First-principles data

[PBEsol+DMFT] K2NbRuO6 in Fm-3m, no. 225, neutral Ru vacancy, 40-atom cell: largest long-lived d-shell local moment in the paramagnetic state = 1.401 μB, largest unscreened (instantaneous) d-shell local moment = 2.058 μB
[r²SCAN] CoPdNiSi6 in P3m1, no. 156, neutral antisite Pd on the Co sublattice, 36-atom cell, from the pure elements: E_form = 1.34 eV
[GGA-PBEsol] Rh3Pt in I4/mmm (remark: doubtful: it relaxed to a cell whose proportions differ from the given one's by over 8%): c33 = 452.5 GPa, c44 = 188.6 GPa, ν_H = 0.274, speed of sound (longitudinal, polycrystalline) = 5.784 km/s, isotropic aggregate V_S = 3.228 km/s, θ_D from the mean sound velocity = 445.4 K
[GGA-PBEsol] La2ScGe2(100) surface in P4/mbm, no. 127, 14.9 Å film: density of states N(E) averaged over approximately E_F ± 0.2 eV = 0.929 states/eV per atom
[HSE] SnGeTe3 in Ima2, (010) surface, 6.3 Å film (remark: doubtful: it includes the strain energy of another functional's geometry): E_surf = 0.00 J/m^2
[LDA] PdSnF6 in P-31c, no. 163, substitutional Bi impurity at the Pd site, 25% Bi (remark: doubtful: the average over energy may be far from the value at the Fermi level itself, and can even change the other way): density of states N(E) averaged over approximately E_F ± 0.4 eV = 0.484 states/eV per atom
[r²SCAN+SOC] Pd2BiO4 in P-1, no. 2, substitutional Pb impurity at the Bi site, 1 in 4: density of states N(E) averaged over approximately E_F ± 0.4 eV = 0.139 states/eV per atom
[BEEF-vdW] Ca3Zn3Cd in Imm2, no. 44: density of states N(E) averaged over approximately E_F ± 0.4 eV = 0.711 states/eV per atom, mixing energy relative to Ca3Zn4 and Ca3Cd4 in the Immm structure = 16.78 meV per atom
[GGA-PBEsol] BaSrZrTiO6 in F-43m, no. 216: arithmetic mean of the Voigt and Reuss shear moduli = 101.2 GPa, Young's modulus E in the Hill approximation = 254.2 GPa, highest Γ-point phonon frequency of the simulation cell = 810.4 cm-1, ν_H = 0.256, speed of sound (longitudinal, polycrystalline) = 7.304 km/s, isotropic aggregate V_S = 4.186 km/s
[LDA] Ga3AlN2As2(010) surface in Cm, no. 8, 3.5 Å film: calculated minimum vertical band gap = 2.135 eV
[HSE] Heusler MgNi2Sb, substitutional Mn impurity at the Ni site, 1 in 16: density of states N(E) averaged over approximately E_F ± 0.4 eV = 0.289 states/eV per atom, DOS spin polarization near E_F = 1.30 %, net μ_spin per cell = 4.538 μB, maximum spin magnetic moment on a single atom = 4.143 μB
[r²SCAN] FeSi2 in P4/mmm, (001) surface, 10.2 Å film: density of states N(E) averaged over approximately E_F ± 0.2 eV = 0.452 states/eV per atom
[r²SCAN] V3Cr3W2 in R-3m, no. 166: average volume per atom = 13.2 Å³/atom
[r²SCAN] HfWTi2O8 in C2/m, no. 12, neutral Li interstitial, 36-atom cell: maximum spin magnetic moment on a single atom = 0.831 μB
[r²SCAN] LaPd2Ga2(100) surface in P4/nmm, no. 129, 4.4 Å film: E_surf = 1.13 J/m^2
[MS-PBEl] Fr2MgSe2 in Ibam, no. 72: enthalpy of formation = -1.26 eV atom⁻¹
[HSE] Ba3SrSi6 in Amm2, no. 38 (remark: doubtful: it includes the strain energy of another functional's geometry): enthalpy of formation = -0.40 eV atom⁻¹
[LDA] Ba2BiTaO6 in R-3, no. 148, substitutional Ge impurity at the Ta site, 1 in 4 (remark: doubtful): net μ_spin per cell = 0.964 μB
[PBEsol+D3] Sr2Zn2Sb2O in P63/mmc, no. 194, neutral Sr vacancy (3-fold site), 42-atom cell, from the pure elements (remark: doubtful: it includes the strain energy of another functional's geometry): E_form = 5.49 eV
[r²SCAN+D3(BJ)-ATM] CaGe2O5 in P-1, Re substituting for Ge (site 1 of 3), 1 in 8: ΔE_sub = 1.41 eV
[r²SCAN] Ga7P5Sb2 in Cm, no. 8: a = 6.912 Å, cell parameter along the b axis = 3.990 Å, unit-cell parameter c = 23.01 Å
[MACE-MPA-0 (machine-learned potential)] CdAl4Sb3AsSe in Pm, no. 6: mixing energy relative to CdAl4As4Se and CdAl4Sb4Se in the R3m structure = 14.76 meV per atom
[r²SCAN] Ca2Zn3Al in Cm, (010) surface, 6.7 Å film: work function Φ = 3.68 eV
[PBEsol+DMFT] CrAsSe in Pca21, no. 29, neutral antisite Se on the Cr sublattice, 24-atom cell: largest long-lived d-shell local moment in the paramagnetic state = 3.309 μB, largest unscreened (instantaneous) d-shell local moment = 3.526 μB
[HSE12s] PtAg7 in Fm-3m, no. 225, neutral Ag vacancy (next to 10 Ag and 2 Pt), 32-atom cell: density of states N(E) averaged over approximately E_F ± 0.4 eV = 0.205 states/eV per atom
[HSEsol] ZrNi3Zn2(10-10) surface in P-3m1, no. 164, 10.8 Å film: calculated electronic band gap = 0.00 eV
[r²SCAN+D3(BJ)] Ag2CdSiSeTe3(010) surface in Cm, no. 8, 13.1 Å film: ionization potential (IP) = 5.42 eV
[HSE] SrMg2PtGa, (100) slab, about 9 Å thick, with In for the outermost Ga: density of states N(E) averaged over approximately E_F ± 0.2 eV = 0.460 states/eV per atom
[HSE] MgCdZnTe3(010) surface in Imm2, no. 44, 8.9 Å film: calculated electronic band gap = 2.63 eV
[HSE03] rhombohedral sodium azide: calculated electronic band gap = 5.24 eV
[GGA-PBEsol] La4Pt3Au in Pmm2, no. 25, neutral antisite Pt on the La sublattice (next to 7 Pt), 32-atom cell, from the pure elements (remark: doubtful): E_form = 2.10 eV
[r²SCAN] Ti3ZnAl(010) surface in Cmcm, no. 63, 10.3 Å film: mean NN distance = 2.763 Å, separation of the film's two opposite outermost atomic planes = 7.827 Å, minimum distance between any two atoms = 2.753 Å